formula	symmetry	system	functional	surface energy [J/m²]
TiMo2Ge	Fm-3m	(211) surface	DFT (PBEsol)	1.6
BeGeP2(100) surface	Pna21, orthorhombic	-	r2SCAN meta-GGA	1.0